| Formula | Symmetry | System | Functional | Result |
|---|---|---|---|---|
| BAl4Sb5 | Cm | - | PET-OMat-S+D3(BJ) (machine-learned potential) | lowest zone-centre optic mode frequency (negative when imaginary) 53.00 cm-1 |
| NbZrAs | I4/mmm | (001) biaxial strain, ε = +1.6% | DFT-PBEsol | lowest zone-centre optic mode frequency (negative when imaginary) 108.7 cm-1 |
| CaPdZnGa2 | I-4m2 | - | PET-OMat-S (machine-learned potential) | lowest zone-centre optic mode frequency (negative when imaginary) 36.98 cm-1 |
| CaB2GeO6 | R-3 | - | DFT (r2SCAN) | lowest zone-centre optic mode frequency (negative when imaginary) 186.6 cm-1 |
| Cu2Ga2Se3S | C2 | at 3 GPa | PET-OMat-S+D3(BJ) (machine-learned potential) | lowest zone-centre optic mode frequency (negative when imaginary) 47.14 cm-1 |
| ordered Cs0.5Rb0.5HI2 | I422 | - | DFT (r2SCAN) | lowest zone-centre optic mode frequency (negative when imaginary) 20.23 cm-1; orientationally averaged electronic relative permittivity εr,∞ 3.112; mean long-wavelength refractive index 1.764; refractive index difference ne − no -0.230 |
| WV2Ta3 | Cmmm | with the lattice vectors of Ta3Nb2W | DFT-PBEsol | lowest zone-centre optic mode frequency (negative when imaginary) 96.35 cm-1 |
| In3BP3Sb | Amm2 | - | DFT-PBEsol | lowest zone-centre optic mode frequency (negative when imaginary) 49.27 cm-1; lattice thermal conductivity (κxx + κyy + κzz)/3 at 300 K 17.20 W/(m·K); κl,avg (300 K, no isotope scattering) 17.31 W/(m·K) |